Crystal & Case & Functional & Remark & Total cross section for ionization by electron impact at 10 eV [Å²] & Total cross section for ionization by electron impact at 12 eV [Å²] & Total cross section for ionization by electron impact at 15 eV [Å²] & Total cross section for ionization by electron impact at 20 eV [Å²] & Total cross section for ionization by electron impact at 30 eV [Å²] & Total cross section for ionization by electron impact at 50 eV [Å²] \\
\hline
gaseous Si(CF3)Cl2 & name: dichloro(trifluoromethyl)silicon & binary-encounter-Bethe (BEB) theory on Hartree-Fock orbitals with an ωB97M-V threshold & not checked against measurements & 0.0662 & 0.256 & 0.853 & 2.99 & 6.88 & 10.7 \\
gaseous SiMe(OH) & name: hydroxo(methyl)silicon & binary-encounter-Bethe (BEB) theory on Hartree-Fock orbitals with an ωB97M-V threshold & not checked against measurements & 0.370 & 0.860 & 1.57 & 3.35 & 5.84 & 7.75 \\
gaseous Si(OH)(OEt) & name: ethoxo(hydroxo)silicon & binary-encounter-Bethe (BEB) theory on Hartree-Fock orbitals with an ωB97M-V threshold & not checked against measurements & 0.125 & 0.516 & 1.39 & 3.63 & 7.25 & 10.4 \\
gaseous CHBr2 & name: dibromomethyl radical & binary-encounter-Bethe (BEB) theory on Hartree-Fock orbitals with an ωB97M-V threshold & not checked against measurements & 0.190 & 0.543 & 1.99 & 4.45 & 7.52 & 9.76 \\
gaseous InMe2(nPr) & name: dimethyl(propyl)indium & binary-encounter-Bethe (BEB) theory on Hartree-Fock orbitals with an ωB97M-V threshold & not checked against measurements & 0.312 & 0.983 & 2.59 & 6.75 & 12.5 & 17.5 \\
gaseous SiH2(AsH3) & name: (arsine)dihydridosilicon & binary-encounter-Bethe (BEB) theory on Hartree-Fock orbitals with an ωB97M-V threshold & not checked against measurements & 0.738 & 1.50 & 3.05 & 5.56 & 8.50 & 10.0 \\
gaseous GeMe3(SiCl3) & name: trimethyl(trichlorosilyl)germane & binary-encounter-Bethe (BEB) theory on Hartree-Fock orbitals with an ωB97M-V threshold & not checked against measurements & 0.0653 & 0.490 & 2.50 & 8.15 & 16.0 & 22.3 \\
gaseous IrH2F & name: fluorodihydridoiridium & binary-encounter-Bethe (BEB) theory on Hartree-Fock orbitals with an ωB97M-V threshold & not checked against measurements; Hartree-Fock's electronic state may differ from DFT's & 0.0360 & 0.249 & 0.965 & 2.61 & 5.00 & 6.97 \\
gaseous GaMe3(PMe3) & name: trimethyl(trimethylphosphine)gallium & binary-encounter-Bethe (BEB) theory on Hartree-Fock orbitals with an ωB97M-V threshold & not checked against measurements & 0.545 & 1.58 & 3.66 & 9.16 & 17.0 & 23.4 \\
gaseous Ru(acac)(CO)2 & name: (acetylacetonato)dicarbonylruthenium & binary-encounter-Bethe (BEB) theory on Hartree-Fock orbitals with an ωB97M-V threshold & not checked against measurements; Hartree-Fock's electronic state may differ from DFT's & 0.279 & 1.01 & 2.56 & 6.65 & 14.0 & 21.0 \\
gaseous SeMeBr & name: bromo(methyl)selenium & binary-encounter-Bethe (BEB) theory on Hartree-Fock orbitals with an ωB97M-V threshold & not checked against measurements & 0.327 & 0.950 & 2.58 & 5.27 & 8.62 & 11.0 \\
gaseous TaO(OH)2 & name: dihydroxooxotantalum & binary-encounter-Bethe (BEB) theory on Hartree-Fock orbitals with an ωB97M-V threshold & not checked against measurements; Hartree-Fock's electronic state may differ from DFT's & 0.188 & 0.398 & 1.02 & 2.77 & 5.47 & 7.89 \\
gaseous Rh(OMe)2 & name: dimethoxorhodium & binary-encounter-Bethe (BEB) theory on Hartree-Fock orbitals with an ωB97M-V threshold & not checked against measurements; Hartree-Fock's electronic state may differ from DFT's & 0.0708 & 0.268 & 1.33 & 3.68 & 7.74 & 11.5 \\
gaseous SeH(OMe) & name: hydrido(methoxo)selenium & binary-encounter-Bethe (BEB) theory on Hartree-Fock orbitals with an ωB97M-V threshold & not checked against measurements & 0.161 & 0.583 & 1.49 & 3.26 & 5.89 & 8.07 \\
gaseous SiBrI3 & name: bromotriiodosilane & binary-encounter-Bethe (BEB) theory on Hartree-Fock orbitals with an ωB97M-V threshold & not checked against measurements & 0.100 & 1.59 & 5.52 & 11.3 & 17.6 & 21.4 \\
gaseous SiCl3(NHtBu) & name: (tert-butylamino)trichlorosilane & binary-encounter-Bethe (BEB) theory on Hartree-Fock orbitals with an ωB97M-V threshold & not checked against measurements & 0.0674 & 0.331 & 1.99 & 7.28 & 15.2 & 22.0 \\
gaseous SiCl(OMe) & name: chloro(methoxo)silicon & binary-encounter-Bethe (BEB) theory on Hartree-Fock orbitals with an ωB97M-V threshold & not checked against measurements & 0.0392 & 0.423 & 1.50 & 3.72 & 7.00 & 9.66 \\
gaseous BeCl & name: beryllium monochloride & binary-encounter-Bethe (BEB) theory on Hartree-Fock orbitals with an ωB97M-V threshold & not checked against measurements & 0.209 & 0.492 & 1.22 & 2.63 & 4.22 & 5.27 \\
gaseous SiCpF3 & name: (cyclopentadienyl)trifluorosilane & binary-encounter-Bethe (BEB) theory on Hartree-Fock orbitals with an ωB97M-V threshold & not checked against measurements & 0.184 & 0.626 & 1.48 & 3.69 & 8.35 & 12.9 \\
gaseous W(O)H & name: hydridooxotungsten & binary-encounter-Bethe (BEB) theory on Hartree-Fock orbitals with an ωB97M-V threshold & not checked against measurements; Hartree-Fock's electronic state may differ from DFT's & 0.169 & 0.469 & 1.30 & 2.91 & 4.90 & 6.34 \\
gaseous SnMe(NH2) & name: amido(methyl)tin & binary-encounter-Bethe (BEB) theory on Hartree-Fock orbitals with an ωB97M-V threshold & not checked against measurements & 0.512 & 1.26 & 2.57 & 4.89 & 7.82 & 9.84 \\
gaseous Cd(OH) & name: hydroxocadmium & binary-encounter-Bethe (BEB) theory on Hartree-Fock orbitals with an ωB97M-V threshold & not checked against measurements & 0.246 & 0.582 & 1.28 & 2.34 & 4.09 & 5.68 \\
gaseous Si(OMe)3(OPh) & name: trimethoxy(phenoxy)silane & binary-encounter-Bethe (BEB) theory on Hartree-Fock orbitals with an ωB97M-V threshold & not checked against measurements & 0.460 & 1.20 & 3.14 & 8.14 & 17.0 & 25.3 \\
gaseous Ir(PF3)4 & name: tetrakis(trifluorophosphine)iridium & binary-encounter-Bethe (BEB) theory on Hartree-Fock orbitals with an ωB97M-V threshold & not checked against measurements; Hartree-Fock's electronic state may differ from DFT's & 0.187 & 0.579 & 1.59 & 3.70 & 10.6 & 18.7 \\